Zn2SnHfO6 (space group R3, No. 146)
functional: LDA
remark: doubtful: it includes the strain energy of another functional's geometry
formation energy: -2.39 eV/atom

C3H5AuFN (space group P21/m)
functional: HSE06+D3
density: 3.651 g/cm³
mean distance to the nearest neighbour: 1.254 Å
lattice constant a: 4.362 Å
lattice constant b: 6.122 Å
lattice constant c: 9.235 Å
β of the conventional cell: 91.05 °